RPBE predicts that F diffusion along the Σ3 (112)[1-10] symmetric tilt grain boundary in bcc W (remark: the same calculation in r2SCAN missed its lab check) has a segregation energy from the energetically most favorable site in bulk tungsten (negative if exothermic) of -1.04 eV.